Pt3AuAs8 (R-3) by r2SCAN => average Bader volume of Pt 19.6 Å^3, average Bader volume of Au 20.1 Å^3, average Bader volume of As 18.1 Å^3
Bi3GaO6 (Cmc21, orthorhombic) by r2SCAN => average Bader volume of Bi 18.7 Å^3, average Bader volume of Ga 9.6 Å^3, average Bader volume of O 14.7 Å^3
Y3Mg3ZnGa2 (P-62m, hexagonal) by r2SCAN => average Bader volume of Y 18.3 Å^3, average Bader volume of Mg 8.5 Å^3, average Bader volume of Zn 43.3 Å^3, average Bader volume of Ga 39.2 Å^3
K2RuONCl5 (potassium pentachloronitrosylruthenate) (Pnma, orthorhombic) by r2SCAN => average Bader volume of K 22.5 Å^3, average Bader volume of Ru 12.5 Å^3, average Bader volume of O 14.8 Å^3, average Bader volume of N 11.1 Å^3, average Bader volume of Cl 31.3 Å^3
YMnAlS4 (Imma, orthorhombic) by r2SCAN => average Bader volume of Y 13.9 Å^3, average Bader volume of Mn 11.8 Å^3, average Bader volume of Al 5.7 Å^3, average Bader volume of S 29.6 Å^3
KCaP3O9 (Pnma) by r2SCAN => average Bader volume of K 21.7 Å^3, average Bader volume of Ca 11.9 Å^3, average Bader volume of P 3.0 Å^3, average Bader volume of O 18.0 Å^3
SrIr3B2 (P6/mmm) by r2SCAN => average Bader volume of Sr 15.0 Å^3, average Bader volume of Ir 17.8 Å^3, average Bader volume of B 6.9 Å^3
Cu2Te2O5Cl2 (P-4) by r2SCAN+U => average Bader volume of Cu 11.2 Å^3, average Bader volume of Te 18.7 Å^3, average Bader volume of Cl 30.0 Å^3, average Bader volume of O 13.4 Å^3
Ra3NBr3 (C2/m, monoclinic) by r2SCAN+rVV10 => average Bader volume of Ra 35.4 Å^3, average Bader volume of N 22.9 Å^3, average Bader volume of Br 45.0 Å^3
Sr2Y4Cu2Fe2O13 (C2/c, monoclinic) by r2SCAN+U => average Bader volume of Sr 16.4 Å^3, average Bader volume of Y 12.2 Å^3, average Bader volume of Cu 9.9 Å^3, average Bader volume of Fe 8.4 Å^3, average Bader volume of O 13.5 Å^3
Na2Cr2TaSe6 (C2/m, monoclinic) by r2SCAN => average Bader volume of Na 9.7 Å^3, average Bader volume of Cr 10.9 Å^3, average Bader volume of Ta 14.1 Å^3, average Bader volume of Se 32.6 Å^3
CaPbCu2F8 (I-4, tetragonal) by r2SCAN+U => average Bader volume of Ca 11.3 Å^3, average Bader volume of Pb 19.4 Å^3, average Bader volume of Cu 11.6 Å^3, average Bader volume of F 14.0 Å^3